Calculations on Sc6Cu2O in P21/c with DFT (r2SCAN) yield a net magnetic moment of 0.0 μB per atom.
With DFT (r2SCAN), we obtain for Sr7Ti6Ir2MoO24 in P1 a theoretical band gap of 1.3 eV.
With DFT (r2SCAN), we obtain for the (11-1) surface plane of PrAsO3 in P21/m a surface energy of 0.5 J/m².
Calculations on o-hafnium oxide in Pca21 with hybrid DFT (HSE06) yield a theoretical band gap of 6.1 eV. In experiments on HfO2 (phase not stated), the band gap is 5.8 eV (approximate value).
Calculations on Ca3In2O6 in Pmc21 with hybrid DFT (HSE06) yield a theoretical least direct gap of 3.89 eV.
With r2SCAN+U, we obtain for cobalt hydroxyarsenate in Pnnm a bulk modulus of 91 GPa.
With r2SCAN+U, we obtain for gallium fluoride in R-3c a density of 4.57 g/cm³ and an energy above competing phases of -1045 meV/atom. As measured, it has a density of 4.47 g/cm³ (298 K).
Calculations on orthorhombic copper germanide with r2SCAN, quasi-harmonic to first order yield a mean linear thermal expansion at 300 K by r2SCAN of 18.9 10⁻⁶/K, a mean Grüneisen parameter at 300 K by r2SCAN of 2.46 and a thermal pressure coefficient at 300 K by r2SCAN of 7.91 MPa/K.
With DFT (r2SCAN), we obtain for LiPt6Zn2 in P42/mnm a bulk modulus of 189 GPa.
With the study of a defect (r2SCAN, against HSE06's band edges), we obtain for S-site Ge in CuBe2GaS4 in I-42m a defect's formation energy in mid-gap, under the growth that favours it of 2.77 eV.
With r2SCAN+rVV10, against HSE06's band edges, we obtain for Cd-site Cu in Cd3BeSe4 in P-43m a defect's acceptor level, above the valence-band top of 1.42 eV and a defect's deepest level, from the nearer band edge of 0.70 eV.
With r2SCANh, we obtain for AlTi2O5 in Cmcm a volume of 11 Å³ per atom.
Calculations on HgCd3Te4 in P-43m with GLLB-SC yield a theoretical excess of the least direct gap over the band gap in GLLB-SC of 0.00 eV.
With r2SCAN+rVV10, we obtain for Ba2Hg5Sn3 in Ibam a net magnetic moment of 0.0 μB per atom.
Calculations on the (100) surface plane of body-centered cubic tantalum with DFT (r2SCAN) yield a surface energy of 2.7 J/m². In the lab, Ta (bcc, Im-3m) shows a mean surface energy of 2.9 J/m² (best value, extrapolated to 0 K).
Calculations on GdCu6O8Cl in Fm-3m with r2SCAN+U yield a bulk modulus of 151 GPa.
Calculations on the (10-12) surface plane of CaAs2O6 in P-31m with DFT (r2SCAN) yield a surface energy of 0.9 J/m².
Calculations on Ba6Mg23 in Fm-3m with DFT (r2SCAN) yield a density of 2.62 g/cm³, an energy above competing phases of -4 meV/atom, a cohesive energy of 1.86 eV/atom and a states at Fermi level of 0.63 per eV per atom.
With DFT (r2SCAN), we obtain for CaCd3O4 in Cmmm a density of 6.95 g/cm³, an energy above competing phases of 3 meV/atom and a cohesive energy of 3.84 eV/atom.
Calculations on Ni4TiGeO8 in F-43m (element: O, face: (1 1 0)) with r2SCAN+U yield an energy of a vacancy of O in a face of 3.16 eV.
With DFT (r2SCAN), we obtain for Zr15SnO32 in P1 a bulk modulus of 188 GPa.
Calculations on Sr2AgAl7 in P4mm with r2SCAN, from the Fermi surface yield a mean plasma frequency of 3.97 eV.
With r2SCAN+rVV10, we obtain for the (11-20) surface of gamma-GaSe in R3m a surface energy of 0.8 J/m².
Calculations on Cu2CdSiSeS3 in Cm with hybrid DFT (HSE06) yield a theoretical band gap of 2.1 eV.
Calculations on Cd7Zn8SnTe12Se4 in P1 with HSEsol yield a net magnetic moment of 0.0 μB per atom.
With r2SCAN+rVV10, we obtain for Zr2Se2S in C2/m a net magnetic moment of 0.0 μB per atom.
Calculations on TiSn2 in Fddd with r2SCAN+rVV10 yield a net magnetic moment of 0.0 μB per atom.
Calculations on the (01-12) surface plane of MgTiN2 in R32 with DFT (r2SCAN) yield a surface energy of 1.2 J/m².
With DFT (r2SCAN), we obtain for Co8Ni23In in P4/mmm a formation energy of 0.0 eV per atom.
Calculations on Tl2MnCl4 in P21/m with r2SCAN+rVV10 yield a density of 5.04 g/cm³, an energy above competing phases of 47 meV/atom and a cohesive energy of 3.30 eV/atom.
With DFT (r2SCAN), we obtain for interstitial B in ZnHfN2 in P3m1 (remark: may include the filling of a band) a binding energy of one added B atom of -3.74 eV.
Calculations on Lu17Al6WO36 in P1 with PBE0 yield a density of 8.73 g/cm³ and an energy above competing phases of 79 meV/atom.